Simulation summary

Mo(CH₃C(CH₂)(CH₃)N)((CH₃)₃CN) dissociation to Mo((CH₃)₃CN) + CH₃C(CH₂)(CH₃)N (all species adsorbed on Mo(110))
functional: optB88-vdW//rev-vdW-DF2
remark: this method puts whole depositions too far uphill; a ligand is bound by another atom than usual; a bond is so stretched that an adsorbate may be little more than its pieces
reaction energy (each species adsorbed separately): 0.07 eV

elementary step ScHBr₂* → ScBr₂* + H* at the Al/Sc-terminated (111) surface of Al₃Sc
functional: optB88-vdW//rev-vdW-DF2
remark: this method puts whole depositions too far uphill
reaction energy (each species adsorbed separately): -0.07 eV

C₂H₅* + O* → CH₃CH* + OH* on Rh(211)
functional: optB88-vdW//rev-vdW-DF2
remark: not checked against measurements
reaction energy (each species adsorbed separately): -0.32 eV

dissociation of adsorbed CH into adsorbed C and H atoms on Ir(111) with 7.8 preadsorbed CH per nm², surface cell area 1.03 nm²
functional: r2SCAN+rVV10//rev-vdW-DF2
remark: not checked against measurements
reaction energy (each species adsorbed separately): 0.78 eV

dissociation step *CHCHCCH → *CHCHC + *CH on the Al-terminated (001) facet of theta-phase CuAl₂
functional: r2SCAN+rVV10//rev-vdW-DF2
remark: not checked against measurements
reaction energy (each species adsorbed separately): -0.36 eV

reaction CuCl* + Zn* → ZnCl* + Cu* on Cu(111)
functional: r2SCAN+rVV10//rev-vdW-DF2
remark: this method puts whole depositions too far uphill
reaction energy (each species adsorbed separately): -0.07 eV

the reaction cyclo[CCCH2CH2CHCHCH2CH2]* → cyclo[CCCH2CH2CHCHCH2CH]* + H* on Ru(0001)
functional: rev-vdW-DF2
remark: not checked against measurements
reaction energy (each species adsorbed separately): -0.34 eV

AlH(N(CH₃)₃)(ads) → AlH(ads) + N(CH₃)₃(ads) on IrAl(110) (Al/Ir-terminated)
functional: r2SCAN+rVV10//rev-vdW-DF2
remark: this method puts whole depositions too far uphill; a bond is so stretched that an adsorbate may be little more than its pieces
reaction energy (each species adsorbed separately): 0.47 eV